{"formula": "Sr2AuAs2", "sg": "C2/m", "xc": "r2SCAN+rVV10", "states at the Fermi level [per eV per atom]": 0.046}
{"formula": "Hf2In4Ga", "sg": "P4/mbm, No. 127", "xc": "r2SCAN", "states at the Fermi level [per eV per atom]": 0.39}
{"formula": "MoRhPd4", "sg": "P2/m, No. 10", "xc": "r2SCAN", "states at the Fermi level [per eV per atom]": 0.89}
{"formula": "V4Mn5Al", "sg": "P4/mmm, No. 123", "xc": "r2SCAN", "states at the Fermi level [per eV per atom]": 0.49}
{"formula": "CoPtGeAs", "sg": "P3m1, No. 156", "xc": "r2SCAN", "states at the Fermi level [per eV per atom]": 0.46}
{"formula": "Mg11In9Ga4", "sg": "Cmmm, No. 65", "xc": "r2SCAN", "states at the Fermi level [per eV per atom]": 0.34}
{"formula": "Ti2Ni2Cu", "sg": "P4/mbm, No. 127", "xc": "r2SCAN", "states at the Fermi level [per eV per atom]": 0.80}
{"formula": "Sr2Pd7In12", "sg": "P-6, No. 174", "xc": "r2SCAN", "states at the Fermi level [per eV per atom]": 0.35}